PBEsol predicts that Ca4PoTe3 (No. 221) has a volume of 31.8 Å³ per atom.